Relaxed structures from a DFT study of a free-standing (101) film of 6 cation layers cut from anatase (I41/amd) TiO2; 2×1 cell, bare, doped with 1 Mg for Ti and 1 O vacancy per 39 Å² cell

They can include metastable forms, forms that only their symmetry keeps from distorting, and reference structures, such as a clean host or a free molecule. Many lattices were held, and may come from another functional. Learned potentials proposed many of the starting structures, and made any amorphous part.

A film (1 Mg, 47 O and 23 Ti atoms), relaxed in r2SCAN+rVV10:
71
Lattice="7.5494 0 0 1.8873 5.1251 0 0 0 33.9" pbc="T T F"
O 3.801 3.139 6.999
O 7.575 3.14 7.001
O 3.801 0.128 7.648
O 7.576 0.127 7.648
Ti 3.8 4.74 7.859
Ti 7.576 4.74 7.863
O 1.913 1.578 8.404
O 5.688 1.578 8.405
Ti 3.8 1.961 8.417
Ti 7.575 1.962 8.418
O 3.8 3.806 9.367
O 7.576 3.804 9.369
O 3.801 1.56 10.457
O 7.576 1.559 10.459
Ti 3.8 3.31 11.29
Ti 7.578 3.308 11.301
O 1.914 3.716 11.381
O 5.688 3.716 11.379
O 1.913 0.084 11.932
O 5.689 0.083 11.933
Ti 3.801 0.448 12.025
Ti 7.575 0.455 12.026
O 3.801 2.271 12.837
O 7.576 2.27 12.842
O 3.802 0.085 13.977
O 7.575 0.084 13.981
Ti 3.797 1.892 14.743
Ti 7.579 1.883 14.771
O 1.914 2.276 14.875
O 5.688 2.276 14.874
O 3.799 3.756 15.439
O 7.577 3.754 15.447
Ti 1.914 4.135 15.567
Ti 5.689 4.118 15.565
O 3.8 0.838 16.327
O 7.578 0.832 16.338
O 1.917 3.783 17.497
O 5.683 3.786 17.486
Ti 3.792 0.501 18.209
Ti 7.583 0.472 18.277
O 1.915 0.862 18.383
O 5.688 0.872 18.369
O 3.798 2.341 18.961
O 7.578 2.337 18.954
Ti 1.911 2.732 19.094
Ti 5.691 2.694 19.088
O 5.706 4.56 19.814
O 1.9 4.544 19.852
O 1.893 2.375 21.012
O 5.701 2.392 21.007
Ti 5.666 4.258 21.661
Ti 1.928 4.169 21.829
O 3.796 4.573 21.858
O 7.578 4.595 21.907
O 3.796 0.954 22.425
O 7.577 0.923 22.486
Ti 1.905 1.342 22.607
Ti 5.689 1.272 22.616
O 5.695 3.217 23.314
O 1.924 3.09 23.395
O 1.924 0.781 24.484
O 5.667 1.018 24.533
Ti 5.705 2.834 25.058
O 7.561 2.85 25.443
Ti 1.926 2.592 25.525
O 3.834 2.929 25.472
Mg 7.612 4.77 25.889
Ti 3.807 4.925 25.997
O 5.662 4.456 26.163
O 1.968 4.391 26.251
O 1.931 1.398 26.901

A film (1 Mg, 47 O and 23 Ti atoms), relaxed in r2SCAN+rVV10:
71
Lattice="7.5494 0 0 1.8873 5.1251 0 0 0 34.1" pbc="T T F"
O 3.786 3.126 7.009
O 7.559 3.126 7.013
O 3.785 0.115 7.658
O 7.56 0.115 7.658
Ti 3.784 4.727 7.863
Ti 7.561 4.727 7.874
O 1.897 1.565 8.414
O 5.673 1.565 8.417
Ti 3.785 1.946 8.429
Ti 7.56 1.95 8.432
O 3.783 3.797 9.375
O 7.56 3.793 9.381
O 7.559 1.549 10.474
O 3.784 1.551 10.466
Ti 3.78 3.302 11.287
Ti 7.561 3.296 11.312
O 1.897 3.706 11.392
O 5.67 3.706 11.389
O 1.894 0.074 11.941
O 5.672 0.072 11.948
Ti 3.783 0.43 12.044
Ti 7.559 0.445 12.047
O 3.78 2.268 12.842
O 7.559 2.261 12.856
O 3.779 0.082 13.985
O 7.558 0.079 14.003
Ti 3.773 1.9 14.724
Ti 7.562 1.874 14.786
O 1.895 2.271 14.894
O 5.668 2.279 14.879
O 7.559 3.749 15.462
O 3.777 3.754 15.459
Ti 1.892 4.132 15.604
Ti 5.671 4.098 15.595
O 3.794 0.848 16.319
O 7.546 0.833 16.362
O 1.885 3.793 17.531
O 5.671 3.804 17.506
Ti 3.77 0.539 18.157
Ti 7.562 0.466 18.304
O 1.891 0.868 18.382
O 5.671 0.881 18.405
O 7.555 2.338 18.99
O 3.779 2.358 18.953
Ti 1.889 2.721 19.147
Ti 5.671 2.677 19.163
O 5.689 4.619 19.795
O 1.889 4.535 19.906
O 1.889 2.299 21.019
O 5.659 2.465 21.063
Ti 5.686 4.302 21.545
Ti 1.855 4.162 21.876
O 7.522 4.325 22.027
O 3.827 4.411 22.003
O 7.608 0.789 22.53
O 3.746 0.879 22.454
Ti 1.926 1.223 22.55
Mg 5.678 1.156 22.577
O 1.911 3.02 23.455
O 1.978 0.836 24.535
O 5.593 1.195 24.629
Ti 1.876 2.767 25.361
O 7.441 3.215 25.36
O 3.792 3.137 25.561
Ti 5.635 2.729 25.85
Ti 7.516 5.103 25.957
Ti 1.865 0.012 26.065
O 1.834 4.595 26.122
O 5.654 4.63 26.413
O 1.743 1.634 26.85
O 5.709 1.477 27.091

A film (1 Mg, 47 O and 23 Ti atoms), relaxed in r2SCAN+rVV10:
71
Lattice="7.5494 0 0 1.8873 5.1251 0 0 0 33.9" pbc="T T F"
O 3.774 3.161 6.994
O 7.551 3.162 6.993
O 3.775 0.148 7.643
O 7.55 0.148 7.643
Ti 3.776 4.76 7.858
Ti 7.549 4.761 7.856
O 1.888 1.598 8.4
O 5.663 1.599 8.396
Ti 3.776 1.983 8.411
Ti 7.551 1.982 8.407
O 3.778 3.823 9.364
O 7.548 3.825 9.363
O 7.548 1.578 10.448
O 3.779 1.578 10.453
Ti 3.777 3.323 11.297
Ti 7.549 3.332 11.29
O 1.888 3.735 11.37
O 5.664 3.733 11.379
O 1.889 0.103 11.921
O 5.664 0.101 11.929
Ti 3.774 0.474 12.022
Ti 7.553 0.472 12.005
O 3.771 2.286 12.838
O 7.555 2.284 12.83
O 3.77 0.097 13.972
O 7.561 0.095 13.967
Ti 7.548 1.906 14.746
Ti 3.78 1.886 14.772
O 1.89 2.283 14.876
O 5.664 2.285 14.861
O 3.778 3.765 15.448
O 7.553 3.768 15.416
Ti 1.892 4.141 15.533
Ti 5.664 4.141 15.561
O 3.791 0.832 16.333
O 7.531 0.846 16.323
O 1.875 3.796 17.475
O 5.692 3.772 17.481
Ti 7.555 0.5 18.224
Ti 3.769 0.417 18.272
O 1.891 0.873 18.32
O 5.662 0.796 18.426
O 3.776 2.317 18.89
O 7.56 2.34 18.946
Ti 1.909 2.708 19.019
Ti 5.639 2.668 19.093
O 2.014 4.555 19.827
O 5.514 4.503 19.86
O 5.652 2.295 20.942
O 1.974 2.408 20.964
Ti 1.756 4.202 21.686
Ti 5.82 3.977 21.787
O 7.561 4.466 21.876
O 3.503 0.624 22.345
O 0.36 0.712 22.322
Mg 5.474 1.253 22.589
Ti 1.971 1.516 22.642
O 2.067 3.226 23.347
O 5.503 3.158 23.366
O 5.724 0.899 24.48
O 1.897 0.963 24.537
Ti 5.688 2.752 25.375
O 7.58 3.157 25.366
Ti 1.912 2.767 25.521
O 3.787 3.149 25.498
Ti 3.805 5.101 26.022
Ti 7.573 5.123 25.983
O 5.684 4.604 26.178
O 1.91 4.593 26.261
O 5.689 1.611 26.823
O 1.897 1.584 26.907

A film (1 Mg, 47 O and 23 Ti atoms), relaxed in r2SCAN+rVV10:
71
Lattice="7.5494 0 0 1.8873 5.1251 0 0 0 33.9" pbc="T T F"
O 3.788 3.148 6.985
O 7.565 3.149 6.984
O 3.789 0.135 7.633
O 7.564 0.135 7.634
Ti 3.79 4.747 7.848
Ti 7.563 4.749 7.846
O 1.902 1.586 8.39
O 5.676 1.586 8.387
Ti 3.79 1.971 8.401
Ti 7.564 1.969 8.399
O 3.79 3.812 9.354
O 7.561 3.813 9.353
O 3.791 1.568 10.441
O 7.561 1.567 10.439
Ti 3.788 3.315 11.287
Ti 7.561 3.322 11.28
O 1.9 3.725 11.36
O 5.675 3.723 11.368
O 1.9 0.092 11.911
O 5.675 0.091 11.919
Ti 3.786 0.465 12.007
Ti 7.565 0.462 11.997
O 3.779 2.277 12.826
O 7.566 2.275 12.82
O 3.78 0.088 13.956
O 7.571 0.088 13.959
Ti 7.557 1.901 14.738
Ti 3.786 1.882 14.762
O 5.671 2.28 14.845
O 1.898 2.28 14.866
O 3.784 3.757 15.439
O 7.562 3.763 15.41
Ti 1.899 4.14 15.527
Ti 5.672 4.139 15.536
O 3.791 0.82 16.315
O 7.541 0.844 16.313
O 1.885 3.802 17.478
O 5.697 3.754 17.458
Ti 7.55 0.517 18.222
Ti 3.77 0.432 18.273
O 1.892 0.903 18.306
O 5.666 0.816 18.391
O 3.781 2.316 18.918
O 7.561 2.352 18.962
Ti 1.915 2.726 19.022
Ti 5.651 2.713 19.053
O 5.511 4.493 19.801
O 2.014 4.579 19.826
O 5.657 2.207 20.961
O 1.961 2.438 20.983
Mg 5.729 4.072 21.729
Ti 1.709 4.273 21.689
O 7.567 4.579 21.878
O 0.317 0.787 22.349
O 3.625 0.81 22.45
Ti 5.436 1.344 22.522
Ti 1.967 1.594 22.649
O 5.45 2.999 23.396
O 2.011 3.248 23.384
O 5.8 0.788 24.403
O 1.877 0.922 24.529
Ti 5.674 2.704 25.337
O 7.564 3.071 25.391
Ti 1.899 2.7 25.545
O 3.764 3.084 25.508
Ti 7.576 5.052 25.94
Ti 3.787 5.039 25.998
O 5.674 4.542 26.108
O 1.892 4.531 26.266
O 5.635 1.521 26.776
O 1.893 1.499 26.916

A film (1 Mg, 47 O and 23 Ti atoms), relaxed in r2SCAN+rVV10:
71
Lattice="7.5494 0 0 1.8873 5.1251 0 0 0 33.9" pbc="T T F"
O 3.78 3.082 7.003
O 7.566 3.071 7.03
O 3.781 0.06 7.659
O 7.561 0.066 7.672
Ti 3.776 4.68 7.877
Ti 7.563 4.672 7.885
O 1.897 1.509 8.431
O 5.672 1.518 8.412
Ti 3.786 1.894 8.404
Ti 7.558 1.904 8.457
O 3.768 3.725 9.377
O 7.564 3.749 9.394
O 3.808 1.48 10.45
O 7.544 1.496 10.498
Ti 3.768 3.281 11.3
Ti 7.564 3.241 11.351
O 1.896 3.664 11.421
O 5.665 3.672 11.372
O 1.894 0.036 11.902
Ti 3.782 0.402 11.968
O 5.671 0.016 12.07
Ti 7.555 0.429 12.106
O 3.783 2.179 12.823
O 7.52 2.231 12.86
O 0.229 0.044 14.053
O 5.485 5.11 14.052
Ti 3.704 1.729 14.711
Mg 7.755 1.97 14.779
O 2.171 2.598 15.05
O 5.305 2.528 15.062
O 7.554 3.881 15.496
Ti 1.74 4.365 15.638
Ti 5.809 4.158 15.705
O 3.71 0.82 16.42
O 7.538 0.941 16.45
O 2.055 3.858 17.53
O 5.538 3.8 17.561
Ti 7.574 0.578 18.306
Ti 3.757 0.53 18.364
O 1.889 0.922 18.491
O 5.655 0.893 18.457
O 7.554 2.444 18.96
O 3.774 2.362 19.072
Ti 1.9 2.826 19.115
Ti 5.656 2.749 19.152
O 1.865 4.58 19.914
O 5.67 4.558 19.917
O 1.87 2.387 21.046
O 5.686 2.377 21.059
Ti 1.886 4.197 21.86
Ti 5.659 4.196 21.882
O 3.773 4.566 21.949
O 7.547 4.566 21.974
O 3.773 0.938 22.502
O 7.548 0.931 22.521
Ti 1.883 1.349 22.585
Ti 5.663 1.333 22.604
O 1.89 3.087 23.433
O 5.654 3.091 23.439
O 1.894 0.84 24.52
O 5.655 0.844 24.528
Ti 1.887 2.683 25.471
Ti 5.66 2.684 25.484
O 3.774 3.067 25.492
O 7.548 3.068 25.486
Ti 3.774 5.032 26.026
Ti 7.549 5.029 26.033
O 1.886 4.519 26.239
O 5.662 4.518 26.249
O 1.883 1.506 26.889
O 5.664 1.504 26.897

A film (1 Mg, 47 O and 23 Ti atoms), relaxed in r2SCAN+rVV10:
71
Lattice="7.5494 0 0 1.8873 5.1251 0 0 0 33.9" pbc="T T F"
O 3.79 3.133 7.008
O 7.569 3.121 7.058
O 3.787 0.103 7.68
O 7.563 0.114 7.696
Ti 3.776 4.725 7.892
Ti 7.569 4.721 7.91
O 1.901 1.557 8.435
O 5.678 1.57 8.431
Ti 3.789 1.94 8.406
Ti 7.564 1.952 8.485
O 3.75 3.765 9.387
O 7.579 3.802 9.423
O 3.808 1.516 10.44
O 7.566 1.552 10.529
Ti 3.777 3.3 11.31
Ti 7.559 3.263 11.363
O 5.665 3.691 11.361
O 1.893 3.68 11.478
O 1.899 0.063 11.881
Ti 3.783 0.427 11.948
O 5.673 0.054 12.051
Ti 7.553 0.424 12.146
O 3.786 2.187 12.818
O 7.448 2.295 12.929
O 0.272 0.162 14.018
O 5.521 5.076 14.012
Ti 3.696 1.644 14.703
Ti 7.792 1.886 14.834
O 2.044 2.417 14.937
O 5.328 2.454 15.02
O 7.536 3.76 15.461
Ti 5.845 4.081 15.691
Mg 1.82 4.274 15.675
O 3.719 0.785 16.388
O 7.536 1.031 16.405
O 5.536 3.771 17.547
O 2.041 3.867 17.578
Ti 7.561 0.527 18.329
Ti 3.748 0.508 18.354
O 1.882 0.919 18.447
O 5.652 0.877 18.422
O 7.546 2.418 18.983
O 3.771 2.328 19.072
Ti 5.66 2.725 19.141
Ti 1.894 2.809 19.097
O 5.659 4.548 19.899
O 1.861 4.598 19.923
O 1.87 2.396 21.05
O 5.676 2.374 21.054
Ti 1.881 4.194 21.87
Ti 5.654 4.192 21.876
O 3.769 4.569 21.945
O 7.54 4.566 21.967
O 3.768 0.935 22.496
O 7.543 0.933 22.522
Ti 1.879 1.348 22.578
Ti 5.657 1.331 22.599
O 1.886 3.091 23.435
O 5.647 3.094 23.432
O 1.891 0.844 24.515
O 5.647 0.848 24.523
Ti 1.882 2.686 25.469
Ti 5.655 2.687 25.479
O 3.769 3.069 25.49
O 7.542 3.071 25.481
Ti 3.77 5.035 26.021
Ti 7.543 5.032 26.028
O 1.88 4.523 26.232
O 5.657 4.521 26.244
O 1.877 1.508 26.886
O 5.66 1.507 26.892

A film (1 Mg, 47 O and 23 Ti atoms), relaxed in r2SCAN+rVV10:
71
Lattice="7.5494 0 0 1.8873 5.1251 0 0 0 33.9" pbc="T T F"
O 3.759 3.193 7.025
O 7.525 3.251 6.98
O 7.528 0.179 7.647
O 3.753 0.163 7.72
Ti 3.754 4.777 7.89
Ti 7.525 4.81 7.93
Ti 7.535 2.027 8.324
O 1.865 1.644 8.379
O 5.642 1.643 8.373
Ti 3.746 2.011 8.454
O 3.734 3.845 9.4
O 7.542 3.817 9.409
O 7.503 1.532 10.331
O 3.782 1.555 10.48
Ti 3.766 3.251 11.329
Ti 7.521 3.302 11.381
O 1.856 3.64 11.399
O 5.652 3.71 11.427
Ti 7.538 0.476 11.748
O 1.835 0.064 11.99
O 7.563 5.123 12.056
Ti 3.728 0.434 12.159
O 7.505 2.017 12.793
O 3.775 2.28 12.867
O 3.721 0.144 13.998
Mg 7.518 2.071 14.834
Ti 3.72 1.994 14.852
O 1.903 2.353 14.919
O 5.587 2.402 14.96
O 3.707 3.916 15.417
O 7.56 4.017 15.411
Ti 5.673 4.156 15.594
Ti 1.845 4.044 15.871
O 7.556 0.748 16.357
O 3.726 0.912 16.412
O 5.639 3.803 17.532
O 1.844 3.716 17.621
Ti 3.752 0.505 18.282
Ti 7.524 0.531 18.268
O 5.639 0.873 18.43
O 1.862 0.85 18.487
O 3.751 2.347 19.046
O 7.522 2.333 19.015
Ti 5.632 2.754 19.123
Ti 1.869 2.687 19.256
O 1.856 4.521 19.926
O 5.65 4.533 19.907
O 1.846 2.343 21.099
O 5.651 2.354 21.055
Ti 1.864 4.204 21.865
Ti 5.641 4.178 21.852
O 3.754 4.546 21.973
O 7.524 4.55 21.976
O 3.75 0.917 22.523
O 7.528 0.909 22.546
Ti 5.634 1.332 22.608
Ti 1.871 1.312 22.666
O 5.636 3.072 23.44
O 1.871 3.07 23.462
O 5.632 0.832 24.542
O 1.872 0.822 24.559
Ti 1.867 2.688 25.494
Ti 5.64 2.677 25.485
O 3.755 3.062 25.516
O 7.527 3.064 25.503
Ti 3.757 5.026 26.078
Ti 7.525 5.027 26.051
O 1.866 4.511 26.272
O 5.641 4.511 26.274
O 1.863 1.506 26.92
O 5.645 1.503 26.908
